Calculated properties

Q: What does optB86b-vdW give for a stack of α-In2Se3 (fourfold side up), α-In2Se3 (fourfold side down) and α-In2Se3 (fourfold side down) (bottom to top) in AcBbA BaAcB AbBcA stacking (sites lettered from the bottom, anions in capitals) (remark: not checked against measurements; rough, as the gap is nearly or fully closed)?
A: The valence band edge E<sub>v</sub> relative to the vacuum above the top surface is -6.442 eV and the E<sub>CBM</sub> − E<sub>vac</sub> (top side) is -6.519 eV.